Computed values

According to PBEsol, MgTi2Pt2 (P4/mbm, No. 127) (remark: without LO-TO splitting) has a top zone-centre optical mode of 299 cm^-1. According to PET-OMAD-S (machine-learned potential), the (11-20) YScPd4Sn2 surface (R-3m, No. 166) (4.6-Å-thick slab) has a surface energy of 1.0 J m-2. According to HSE06, a strontium dopant on a barium site (SrBa) in Ba2Ag3GaAl4 (C222, No. 21) (on 1 of 6 sublattice sites) has a D(E) averaged from about 0.4 eV below to about 0.4 eV above E_F of 0.444 states/eV per atom. According to GAM, a neutral iridium vacancy (VIr) in SrIr2B2 (Fddd, No. 70) (30-atom host supercell, chemical potentials taken from the elemental phases) (remark: doubtful: it includes the strain energy of another functional's geometry) has a formation energy E_f of 3.2 eV. According to r2SCAN, TiZrO (P3m1) has a volume per atom of 14 Å3/atom. According to PBEsol, Ga substituting for B in Sc2Rh4Cu2B (I4/mmm) (1 in 4) has a D(E) averaged from about 0.4 eV below to about 0.4 eV above E_F of 0.400 states/eV per atom. At the HSE06+D3(BJ) level, an ultrathin sheet of ScOBr (Pmmn, No. 59) (N = 2 layers) shows a calculated E_g (direct) of 4.932 eV and a directionally averaged hole effective mass (harmonic mean) of 1.050 m₀. According to PBEsol, Y2SSeH2 (P-3m1) has a directionally averaged hole effective mass (harmonic mean) of 0.205 m₀, a Voigt–Reuss–Hill shear modulus of 72.84 GPa, a Hill-averaged Young's modulus of 173.6 GPa, an elastic modulus C11 of 194.8 GPa and an elastic modulus C12 of 50.38 GPa. At the r2SCAN level, the (11-20) ZrAuCu surface (P-6m2, No. 187) (6.7-Å-thick slab) shows a D(E) averaged from about 0.2 eV below to about 0.2 eV above E_F of 1.006 states/eV per atom. According to PBEsol, a neutral iron vacancy (VFe) (site 1 of 3) in Fe14CoPt (Pm-3m, No. 221) (32-atom host supercell, chemical potentials taken from the elemental phases) has a formation energy E_f of 2.2 eV. According to PBEsol, the (100) CeRuSi3 surface (I4mm, No. 107) (4.1-Å-thick slab) has a work function φ of 4.4 eV. At the PBEsol level, Zr5CoPb3 (P63/mcm, No. 193) shows an a-axis length of 8.702 Å and a c-axis lattice parameter of 5.801 Å. According to r2SCAN, NbCr7 (C2/m) has a ρ_calc of 7.796 g/cm³, a mean nearest-neighbour distance of 2.493 Å and an average distance d_avg from Nb to the 8 nearest atoms of 2.543 Å. At the HSE06 level, a neutral barium vacancy (VBa) (10-fold site) in Ba2Cd2Sb3 (C2/m, No. 12) (simulation box of 28 atoms) shows a calculated largest E_g near the Fermi energy of 0.317 eV and a calculated energy gap between occupied and unoccupied states of 0.000 eV. According to HSE06, a neutral copper vacancy (VCu) (5-fold site) in LaCu3Ga4 (P4/mmm, No. 123) (simulation box of 32 atoms) has a D(E) averaged from about 0.4 eV below to about 0.4 eV above E_F of 0.362 states/eV per atom. At the PBEsol level, Pt4NiAu (P4/mmm, No. 123) (remark: doubtful) shows a spin polarisation of the electronic states near the Fermi level of -9.47 %. According to PBEsol, neutral antisite gold on the zirconium sublattice (AuZr) (14-fold site) in Zr3AuC (Cmcm, No. 63) (30-atom host supercell, chemical potentials taken from the elemental phases) has a formation energy E_f of 2.1 eV. According to PBEsol, neutral antisite nickel on the ruthenium sublattice (NiRu) in RuNiCuAl3 (P3m1, No. 156) (simulation box of 36 atoms) has a D(E) averaged from about 0.4 eV below to about 0.4 eV above E_F of 0.416 states/eV per atom. According to AM05, a neutral Na vacancy (site 2 of 2) in Na2AgTlF6 (R3) (30-atom cell, from the pure elements) (remark: doubtful: it includes the strain energy of another functional's geometry) has a formation energy E_f of 4.7 eV. According to r2SCAN, the (10-10) surface of Y2Fe3Al (P63/mmc) (8.9 Å film) has a surface energy of 1.2 J m-2. According to HSE06, the (110) Ti3GeC surface (Cmcm, No. 63) (12.1-Å-thick slab) (remark: doubtful: it includes the strain energy of another functional's geometry) has a surface energy of 2.7 J m-2. At the LDA level, the (010) BiGaO3 surface (Pmc21, No. 26) (11.8-Å-thick slab) shows an electron affinity of 4.5 eV. According to r2SCAN, Ga2SiSe (I-42d, No. 122) has a directionally averaged hole effective mass (harmonic mean) of 0.206 m₀. According to vdW-DF3-opt2, ScSe2 (P-1, No. 2) has a calculated E_g (direct) of 1.515 eV.